PBEsol+DMFT gives Co$_{2}$Ag$_{3}$Cu$_{2}$ (space group C2/m) a largest lasting moment of a d shell in the paramagnet of 1.322 μB, a largest instantaneous moment of a d shell of 1.720 μB and a mass enhancement of the quasiparticles of 4.703.